Within HSE06 (relaxed in HSE06), interstitial H in amorphous In-Ga-Zn oxide (In:Ga:Zn = 2:2:1) (168-atom sample no. 8) (remark: a learned potential made the glass; the activation energy is too high, to judge by measurements) is found to have a long-range migration barrier from the deepest site (charge +1) of 1.05 eV.